{"compound": "Na2In2SiSe6", "space_group": "Cc", "system": "(110) surface", "method": "r²SCAN+rVV10", "surface energy [J/m²]": 0.4}
{"compound": "Na3AlO2(O2)", "space_group": "Imma", "system": "(211) surface", "method": "DFT-r2SCAN", "remark": "perhaps lowered by a distortion", "surface energy [J/m²]": 0.4}
{"compound": "Be2Sn3Se3S3Cl4", "space_group": "P-1", "system": "(001) surface", "method": "DFT-r2SCAN", "surface energy [J/m²]": 0.0}
{"compound": "Cd4Ta2O9", "space_group": "P2_1/c", "system": "(11-3) surface", "method": "DFT-r2SCAN", "surface energy [J/m²]": 1.1}
{"compound": "MgZr2O5", "space_group": "C2/c", "system": "(001) surface", "method": "DFT-r2SCAN", "surface energy [J/m²]": 1.2}
{"compound": "MnCo2Ni2Al5", "space_group": "R-3m", "system": "(10-17) surface", "method": "DFT-r2SCAN", "surface energy [J/m²]": 2.0}
{"compound": "Sc2Zr7N10", "space_group": "P63/mmc", "system": "(0001) surface", "method": "DFT-r2SCAN", "surface energy [J/m²]": 0.3}
{"compound": "Nb5WOs2", "space_group": "P-4m2", "system": "(102) surface", "method": "DFT-r2SCAN", "surface energy [J/m²]": 3.0}
{"compound": "CsCl-type VMn", "system": "(221) surface", "method": "DFT-r2SCAN", "surface energy [J/m²]": 2.5}
{"compound": "GdNi7O12", "space_group": "Im-3", "system": "(100) surface", "method": "DFT-r2SCAN", "surface energy [J/m²]": 1.6}
{"compound": "TaNiRh", "space_group": "I4mm", "system": "(103) surface, non-spin-polarized", "method": "DFT-r2SCAN", "surface energy [J/m²]": 2.6}
{"compound": "In4Sn3O12", "space_group": "P-1", "system": "(01-1) surface", "method": "DFT-r2SCAN", "surface energy [J/m²]": 1.1}
{"compound": "Ti6Co8Be15", "space_group": "Fm-3m", "system": "(100) surface", "method": "DFT-r2SCAN", "surface energy [J/m²]": 2.3}
{"compound": "AgBi3", "space_group": "Imm2", "system": "(011) surface", "method": "r²SCAN+rVV10", "surface energy [J/m²]": 0.5}
{"compound": "ZrBr2", "space_group": "P-1", "system": "(001) surface", "method": "r²SCAN+rVV10", "surface energy [J/m²]": 0.2}
{"compound": "NaNbS6", "space_group": "Cmcm", "system": "(111) surface", "method": "DFT-r2SCAN", "remark": "perhaps lowered by a distortion", "surface energy [J/m²]": 0.1}
{"compound": "CuBe3", "space_group": "P63/mmc", "system": "(10-10) surface", "method": "DFT-r2SCAN", "surface energy [J/m²]": 1.8}
{"compound": "Bi23IrO36", "space_group": "P1", "system": "(012) surface", "method": "DFT-r2SCAN", "remark": "may be polar", "surface energy [J/m²]": 0.4}
{"compound": "SiS2F12", "space_group": "R-3", "system": "(10-14) surface", "method": "r²SCAN+rVV10", "surface energy [J/m²]": 0.2}
{"compound": "RbCuAu4", "space_group": "P-6m2", "system": "(11-21) surface", "method": "DFT-r2SCAN", "surface energy [J/m²]": 0.7}
{"compound": "La3IrC4", "space_group": "C2/m", "system": "(001) surface", "method": "r²SCAN+rVV10", "surface energy [J/m²]": 1.2}
{"compound": "Na2Ge2O5", "space_group": "P2_1/c", "system": "(001) surface", "method": "DFT-r2SCAN", "surface energy [J/m²]": 0.4}
{"compound": "Sc5ZrN4", "space_group": "P2/m", "system": "(001) surface", "method": "r²SCAN+rVV10", "surface energy [J/m²]": 1.7}
{"compound": "TiW2B4", "space_group": "P42/mmc", "system": "(112) surface", "method": "DFT-r2SCAN", "surface energy [J/m²]": 2.5}